First-principles data

Calculations on a Zn atom (bonded to 4 O; 3.71 Å from the defect) at an O vacancy with one H 3.4 Å away (charge -1; as H on metal; the missing O was bonded to 3 In and 1 Zn; the metals nearest to the vacant site are In at 1.7 Å, In at 2.0 Å, In at 2.4 Å, In at 2.5 Å and Zn at 3.7 Å) in a-InZnO (In:Zn = 5:1) with LAK on r²SCAN geometries (remark: such values missed their lab check; a learned potential made the glass; the structure isn't a minimum in HSE06; it may ionize in a larger cell; metals trap two of the electrons, and in HSE06 such forms are almost never as stable as charge +1) yield a ⁶⁷Zn C_Q of 17.6 MHz. With r²SCAN, we obtain for a Zn atom (bonded to 4 O; to 5 O without the defect; 3.76 Å from the defect) at an O vacancy holding one H (charge -1; as H on metal; the missing O was bonded to 2 In and 2 Zn; nearest metals Zn at 1.7 Å, In at 1.8 Å, Zn at 2.0 Å, In at 2.4 Å and In at 3.5 Å) in a-In–Ga–Zn–O with cation ratio In:Ga:Zn = 2:1:3 (remark: such values missed their lab check; a learned potential made the glass; it may ionize in a larger cell; metals trap two of the electrons, and in HSE06 such forms are almost never as stable as charge +1) a ⁶⁷Zn C_Q of 14.8 MHz and a η_Q of 0.65. With LAK on r²SCAN geometries, we obtain for a Zn atom (bonded to 4 O at 1.90 to 2.04 Å) in a-GaZnO (Ga:Zn = 1:1) (defect-free, quenched sample 4) (remark: such values missed their lab check; a learned potential made the glass) a ⁶⁷Zn C_Q of 23.8 MHz. With r²SCAN with semicore states, we obtain for a Zn atom (bonded to 5 O at 1.94 to 2.39 Å) in amorphous In-Ga-Zn oxide (In:Ga:Zn = 1:4:1) (defect-free, quenched sample 8) (remark: such values missed their lab check; a learned potential made the glass) a ⁶⁷Zn C_Q of -18.5 MHz. With LAK on r²SCAN geometries, we obtain for a Zn atom (bonded to 4 O; 3.32 Å from the defect) at an O vacancy with one H 3.4 Å away (charge +1; as H on metal; the missing O was bonded to 2 Ga and 1 Zn; the metals nearest to the vacant site are Ga at 1.7 Å, Ga at 2.0 Å, Zn at 2.1 Å, Ga at 3.3 Å and Zn at 3.4 Å) in a-GaZnO (Ga:Zn = 2:1) (remark: such values missed their lab check; a learned potential made the glass) a ⁶⁷Zn C_Q of -16.9 MHz. With r²SCAN, we obtain for a Zn atom (bonded to 4 O; 3.59 Å from the defect) at an O vacancy (charge 0; the missing O was bonded to 2 In and 2 Zn; nearest metals In at 1.2 Å, Zn at 2.0 Å, In at 2.5 Å, Zn at 2.7 Å and Zn at 3.6 Å) in amorphous In-Zn oxide (In:Zn = 1:5) (remark: such values missed their lab check; a learned potential made the glass) a ⁶⁷Zn C_Q of -17.5 MHz and a η_Q of 0.42. With HSE06 on r²SCAN geometries, we obtain for a Zn atom (neighbours O at 1.92, 1.93, 1.97 and 1.99 Å; nearest metal Ga at 3.14 Å; 2.4 Å from the defect) at interstitial H (charge +1; as a hydroxyl; nearest metals Zn at 2.4 Å, Ga at 2.4 Å, Zn at 2.6 Å, In at 2.7 Å and Ga at 3.3 Å) in a-In–Ga–Zn–O with cation ratio In:Ga:Zn = 1:1:4 (remark: such values missed their lab check; a learned potential made the glass; includes a lasting rearrangement of the glass) a ⁶⁷Zn C_Q of -10.1 MHz and a η_Q of 0.21. Calculations on a Zn atom (bonded to 4 O; 2.62 Å from the defect) at interstitial H (charge +1; as a hydroxyl; nearest metals Zn at 2.5 Å, In at 2.6 Å, Zn at 2.6 Å, Zn at 2.6 Å and In at 3.0 Å) in amorphous In-Zn oxide (In:Zn = 1:2) with HSE06 on r²SCAN geometries (remark: such values missed their lab check; a learned potential made the glass; includes a lasting rearrangement of the glass) yield a ⁶⁷Zn C_Q of 19.8 MHz. Calculations on a Zn atom (bonded to 4 O at 1.90 to 2.06 Å) in amorphous In-Ga-Zn oxide (In:Ga:Zn = 1:1:2) (defect-free, quenched sample 7) with r²SCAN with semicore states (remark: such values missed their lab check; a learned potential made the glass) yield a ⁶⁷Zn C_Q of 22.2 MHz. With LAK on r²SCAN geometries, we obtain for a Zn atom (bonded to 4 O; 2.58 Å from the defect) at an O vacancy (charge +2; the missing O was bonded to 2 In and 1 Zn; nearest metals In at 2.4 Å, Zn at 2.6 Å, In at 2.8 Å, In at 3.0 Å and In at 3.1 Å) in a-InZnO (In:Zn = 2:1) (remark: such values missed their lab check; a learned potential made the glass) a ⁶⁷Zn C_Q of 58.2 MHz. Calculations on a Zn atom (bonded to 5 O at 1.94 to 2.16 Å) in amorphous Ga-Zn oxide (Ga:Zn = 1:5) (defect-free, quenched sample 7) with r²SCAN with semicore states (remark: such values missed their lab check; a learned potential made the glass) yield a ⁶⁷Zn C_Q of 20.2 MHz. Calculations on a Zn atom (bonded to 4 O; 2.45 Å from the defect) at interstitial H (charge +1; as a hydroxyl; nearest metals Zn at 2.3 Å, Zn at 2.5 Å, In at 2.6 Å, In at 2.8 Å and In at 2.8 Å) in a-In–Ga–Zn–O with cation ratio In:Ga:Zn = 3:1:1 with r²SCAN (remark: such values missed their lab check; a learned potential made the glass; includes a lasting rearrangement of the glass) yield a ⁶⁷Zn C_Q of 23.7 MHz and a η_Q of 0.35. With HSE06 on r²SCAN geometries, we obtain for a Zn atom (neighbours O at 1.90, 1.91, 1.98 and 2.06 Å; nearest metal Ga at 2.87 Å; 2.47 Å from the defect) at an O vacancy (charge +2; the missing O was bonded to 1 In and 3 Zn; nearest metals Zn at 2.0 Å, Zn at 2.0 Å, In at 2.4 Å, Zn at 2.5 Å and Zn at 2.9 Å) in amorphous In-Ga-Zn oxide (In:Ga:Zn = 1:3:6) (remark: such values missed their lab check; a learned potential made the glass) a ⁶⁷Zn C_Q of 24.3 MHz and a η_Q of 0.30. Calculations on a Zn atom (neighbours O at 1.96, 1.97 and 2.01 Å; H at 1.66 Å; nearest metal Zn at 2.75 Å; 1.66 Å from the defect) at an O vacancy holding one H (charge -1; as H on metal; the missing O was bonded to 2 In and 2 Zn; nearest metals Zn at 1.7 Å, Zn at 2.0 Å, In at 2.3 Å, In at 2.4 Å and Ga at 3.5 Å) in a-In–Ga–Zn–O with cation ratio In:Ga:Zn = 5:1:3 with HSE06 on r²SCAN geometries (remark: such values missed their lab check; a learned potential made the glass; it may ionize in a larger cell; metals trap two of the electrons, and in HSE06 such forms are almost never as stable as charge +1) yield a ⁶⁷Zn C_Q of 9.3 MHz and a η_Q of 0.05. Calculations on a Zn atom (bonded to 3 O and 1 H; to 3 O without the defect; 1.66 Å from the defect) at interstitial H (charge -1; as H on metal; nearest metals Zn at 1.6 Å, Zn at 1.7 Å, Zn at 2.0 Å, Zn at 2.6 Å and Zn at 3.4 Å) in a-InZnO (In:Zn = 1:3) with r²SCAN (remark: such values missed their lab check; a learned potential made the glass; usually not the lowest form at this charge) yield a ⁶⁷Zn C_Q of 13.4 MHz and a η_Q of 0.87. Calculations on a Zn atom (bonded to 4 O; 3.97 Å from the defect) at an O vacancy (charge 0; the missing O was bonded to 1 Ga and 2 Zn; nearest metals Zn at 1.3 Å, Ga at 1.6 Å, Zn at 1.7 Å, Zn at 3.4 Å and Ga at 3.5 Å) in a-GaZnO (Ga:Zn = 1:2) with r²SCAN (remark: such values missed their lab check; a learned potential made the glass) yield a ⁶⁷Zn C_Q of 14.8 MHz and a η_Q of 0.64.